[PBEsol ΔSCF on r2SCAN+rVV10 geometries] bare Rh(111), surface Rh atom (bonded to 9 Rh, and to C of the adsorbate; 0.1 Å above the adsorbate-free surface's top heavy atom; one of 2 alike) beside the adsorbed product of the step Ni(CO)4 → Ni(CO)3* + CO*, coverage 1.01 per nm² (remark: its lab check passed, but had no case like this; the product may have lower forms): Rh 3d5/2 core-level binding energy (CLBE, Fermi-level reference, aligned to one measured peak) = 306.90 eV, ΔEB(Rh 3d5/2) relative to the substrate line = -0.32 eV